Computed values

YAlN2 (space group #123)
functional: PBE
calculated smallest direct gap: 0.333 eV